[a mean-field microkinetic model on optB88-vdW//rev-vdW-DF2 (worse than guessing on published processes)] thermal ALD, film: CoSi, starting surface: CoSi(100), mixed Co/Si termination, pulse sequence: CoH(PF3)4, SiH4, doses: 10 Pa for 2 s then 100 Pa for 10 s, with 5 s purges (remark: this model missed its lab check; growth from the precursor alone may be false; no growth of CoSi, with solid SiP favoured; that may be false, as this functional puts deposition too far uphill): net growth per cycle (GPC) of Co at 100 °C = 0.00 atoms/nm², net growth per cycle (GPC) of Si at 100 °C = 0.00 atoms/nm², net growth per cycle (GPC) of Co at 200 °C = 0.00 atoms/nm², net growth per cycle (GPC) of Si at 200 °C = 0.0069 atoms/nm²
[a mean-field microkinetic model on optB88-vdW//rev-vdW-DF2 (worse than guessing on published processes)] thermal ABC-type ALD of CoSi2 (A = Co(CO)3(NO), B = SiHCl3, C = H2) on Co/Si-terminated CoSi2(110), doses: 10 Pa for 2 s then 100 Pa for 10 s then 100 Pa for 10 s, with 5 s purges (remark: this model missed its lab check; the model has no sink for the precursor's carbon, so any that stays limits growth; some by-products' volatility is assumed; saturation is unsure, as dense layers rebuild the surface; etching, with solid Si3N4 favoured; that may be false, as this functional puts deposition too far uphill; etching may be this functional's error): net growth per cycle (GPC) of Co at 400 °C = -0.34 atoms/nm², net growth per cycle (GPC) of Si at 400 °C = -0.67 atoms/nm²